Al₅GaAs₆ in #157 was studied in PET-OMAD-S (machine-learned potential), where its mean atomic volume equals 22.9 Å^3/atom.
Within r2SCAN meta-GGA, a (111)-oriented CoAl₃ surface in #221 (13.0 Å film) (remark: doubtful: it includes the strain energy of another functional's geometry) is found to have a surface energy per unit area of 0.94 J/m².
Within DFT (PBE), a (101̄0)-oriented Zr₃Te₂S surface in #155 (3.7 Å film) is found to have an average nearest-neighbor distance of 2.708 Å, a film thickness (nucleus to nucleus) of 3.573 Å and a minimum atomic pair distance r_min of 2.562 Å.
Within r2SCAN meta-GGA, the O_N defect (4-fold site) in AlBN₂ in #6 (1 in 16) is found to have a unit-cell edge length a of 3.121 Å, a unit-cell edge length b of 2.844 Å, a c of 4.562 Å, an average distance from the impurity site to the 2 nearest atoms of 1.676 Å and a relative change in mean atomic volume of 1.956 %.
Within WC, a (001)-oriented TaW₂ surface in #69 (13.5 Å film) (remark: doubtful: it includes the strain energy of another functional's geometry) is found to have a surface energy per unit area of 3.61 J/m².
Within PBE+D3(BJ), Cu2SeBr in R3m is found to have a density of states within about 0.4 eV of the Fermi energy of 0.520 states/eV per atom.
A neutral In-on-Al antisite (site 4 of 5) in InAl5As6 in P3m1 (48-atom cell, from the pure elements) was studied in DFT-LDA, where its ΔEf equals 0.64 eV.
BaThTe₄ in #12 was studied in MACE-MPA-0 (machine-learned potential), where its formation energy per atom equals -1.27 eV atom⁻¹.
Within PET-OMat-S (machine-learned potential), a (112̄0)-oriented ordered PbSe₀.₈Te₀.₂ surface in #166 (8.7 Å film) is found to have a surface energy per unit area of 0.22 J/m².
Within DFT (PBEsol), a (112̄0)-oriented Li₂TaNbO₆ surface in #148 (7.7 Å film) is found to have a conduction band minimum below the vacuum level of 4.18 eV.
a (101̄1)-oriented Ni₆MoSi₆ surface in #191 (7.4 Å film) was studied in DFT (PBE), where its surface energy per unit area equals 1.71 J/m².
a (110)-oriented ordered Hf₀.₅Zr₀.₅O₂ surface in #88 (7.1 Å film) was studied in HSE06@PBE, where its conduction band minimum below the vacuum level equals 1.42 eV.
The Pb_Bi defect in a sheet of BiSbS₃ (1 in 4) was studied in r2SCAN meta-GGA, where its unit-cell edge length a equals 3.937 Å, its unit-cell edge length b equals 7.054 Å, its thickness excluding van der Waals radii equals 6.590 Å, its average distance from the impurity site to the 6 nearest atoms equals 2.955 Å and its areal strain based on area per atom equals -1.953 %.
Ca3MgF8 in Pm-3m was studied in MACE-MPA-0 (machine-learned potential), where its mean atomic volume equals 13.2 Å^3/atom.
Within DFT (PBE), a neutral Ta vacancy in monoclinic LaTaO4 in P21/c (24-atom cell) is found to have a total spin moment per cell of 1 Bohr magnetons and a maximum local spin moment of 0.332 Bohr magnetons.
ordered Cs₀.₇₅Rb₀.₂₅F in #221 was studied in PET-MAD-S 1.6 (machine-learned potential), where its K0 equals 25 GPa.
Within rVV10, Sn2PtS3Se3 in Cm is found to have a hole eff. mass (directional harmonic avg.) of 0.368 m_0.
Within DFT-LDA, a (112̄0)-oriented ordered Ta₀.₅Nb₀.₅N surface in #187 (4.4 Å film) is found to have a surface energy per unit area of 3.58 J/m².
Within r2SCAN+D3(BJ), a sheet of BiTeCl in P63mc (3 layers) (remark: doubtful) is found to have a conduction band minimum below the vacuum level of 6.62 eV.
Within DFT (PBEsol), the (010) surface of Hg4S2SeTe in Cm (8.6 Å film) is found to have a conduction band minimum below the vacuum level of 4.62 eV.
When bulk AgInS2 (orthorhombic, Pna21) is measured, the band gap is 1.96 eV (single crystal). a (010)-oriented orthorhombic AgInS₂ surface (4.1 Å film) was studied in SCAN, where its calculated E_gap equals 2.31 eV.
a (110)-oriented ordered CuHg₀.₅Zn₀.₅ surface in #47 (4.3 Å film) was studied in DFT (PBEsol), where its work function equals 4.50 eV.
a (010)-oriented Mg₃NiC₄ surface in #71 (6.5 Å film) was studied in DFT (PBE) (remark: doubtful: it includes the strain energy of another functional's geometry), where its surface energy per unit area equals 0.99 J/m².
Within PBE0, ordered InP₀.₅As₀.₅ in #156 is found to have a calculated largest gap near EF of 1.378 eV and a calculated energy gap between occupied and unoccupied states of 1.378 eV.
Within DFT (PBE), a neutral As interstitial in Al4PAs2Sb in Pm (32-atom cell) is found to have a largest host-atom relaxation distance of 0.855 Å.
Within PET-OMat-S+D3(BJ) (machine-learned potential), ordered In₀.₅Ga₀.₅S in #186 is found to have a mean atomic volume of 23.8 Å^3/atom.
O substituting for N in Sr2NBr in R-3m (1 in 7) was studied in r2SCAN meta-GGA, where its substitution energy E_sub equals -2.73 eV.
The P_S defect in lautite (CuAsS) in #62 (1 in 8) was studied in r2SCAN meta-GGA, where its unit-cell edge length a equals 11.33 Å, its unit-cell edge length b equals 3.774 Å, its c equals 5.404 Å, its average distance from the impurity site to the 4 nearest atoms equals 2.244 Å and its relative change in mean atomic volume equals -0.058 %.
Pb substituting for Ag in chalcopyrite AgInSe2 in I-42d (1 in 8) was studied in LAK (remark: doubtful: it includes the strain energy of another functional's geometry), where its substitution energy E_sub equals 0.73 eV.
Within r2SCAN meta-GGA, MoB₄ in #71 is found to have a density of states within about 0.4 eV of the Fermi energy of 0.099 states/eV per atom.
The (100) surface of Co2HfSi2 in I4/mmm (5.5 Å film) was studied in DFT (PBEsol), where its surface energy per unit area equals 2.86 J/m².
Pb₆SeSTe₄ in #65 was studied in GFN1-xTB (tight binding), where its K0 equals 97 GPa.